Simulation summary

NbVCo2Sn2 (space group P63/mmc)
functional: r²SCAN
shear modulus μ: 72 GPa
elastic modulus (E): 186 GPa

beta-nickel diarsenate
functional: r²SCAN
net magnetic moment μ: 0.00 μB per atom